First-principles data

Compound; Symmetry; System; Method; Remark; Result
4H-SiC; -; Cr dopant on a C site (CrC), Wyckoff 2a site with 4 Si neighbours, mean distance 1.89 Å, chemical potentials set to the elemental phases; HSE06 hybrid DFT; "a hybrid suits this metal reservoir poorly; not checked against measurements"; E_f(q = -1, E_F = E_VBM) 9.87 eV
Al2MgO4 spinel; -; B in an interstitial position (B_i), chemical potentials referenced to the elemental phases; HSE06 hybrid DFT; "a lower state may be missing; not checked against measurements"; "E_f(q = -2, E_F = E_VBM) 19.90 eV; E_f(q = -3, E_F = E_VBM) 27.08 eV"
ordered Ge0.25Si0.75; P-4m2, #115; F in an interstitial position (F_i), chemically ordered alloy, growth conditions giving the lowest formation energy, Δμ(F) = -4.24 eV with respect to elemental F; r²SCAN with HSE06 band edges; "a lower state may be missing; not checked against measurements"; "E_f(q = +1, E_F = E_VBM) 1.86 eV; E_f(q = -1, E_F = E_VBM) 3.02 eV; defect formation energy E^f for a mid-gap Fermi level 2.33 eV"
alpha-Ga2O3; R-3c, #167; Ge dopant on a Ga site (GeGa), at the chemical-potential limit giving the lowest formation energy, Δμ(Ge) = 0 eV, Δμ(Ga) = -0.97 eV (elemental references); r²SCAN with HSE06 band edges; not checked against measurements; "E_f(q = +1, E_F = E_VBM) -3.05 eV; defect formation energy E^f for a mid-gap Fermi level -0.73 eV"
wurtzite ZnO; P63mc, #186; Al dopant on a Zn site (AlZn), at the chemical-potential limit giving the lowest formation energy, Δμ(Al) = -3.57 eV, Δμ(Zn) = 0 eV (elemental references); r²SCAN with HSE06 band edges; not checked against measurements; "E_f(q = +1, E_F = E_VBM) -2.30 eV; defect formation energy E^f for a mid-gap Fermi level -1.03 eV"
wurtzite AlN; P63mc; S on N's site, in the growth that favours it most, with chemical potentials relative to the elements of -2.07 eV for S and -3.26 eV for N; r²SCAN with HSE06 band edges; "not converged with the cell's size; not checked against measurements"; "E_f(q = +1, E_F = E_VBM) -1.66 eV; defect formation energy E^f for a mid-gap Fermi level 1.14 eV"
c-BN; -; C dopant on a N site (CN), at the chemical-potential limit giving the lowest formation energy, Δμ(C) = 0 eV, Δμ(N) = -2.47 eV (elemental references); r²SCAN with HSE06 band edges + a polaron self-interaction correction; not checked against measurements; E_f(q = 0, E_F = E_VBM) 2.32 eV
cubic BAs; -; P dopant on a B site (PB), at the chemical-potential limit giving the lowest formation energy, Δμ(P) = -0.82 eV, Δμ(B) = -0.24 eV (elemental references); r²SCAN with HSE06 band edges; not checked against measurements; "E_f(q = +2, E_F = E_VBM) 2.13 eV; E_f(q = +1, E_F = E_VBM) 3.03 eV; E_f(q = 0, E_F = E_VBM) 4.40 eV; defect formation energy E^f for a mid-gap Fermi level 3.95 eV"